Q: What does r2SCAN+U+rVV10 give for MoCl4 (P2/c) (remark: the magnetic order is undecided)?
A: The largest local moment is 1.38 Bohr magnetons, the volume magnetization μ_0M is 0.19 T and the E(lowest non-FM order) − E(FM) is 1 meV per magnetic atom.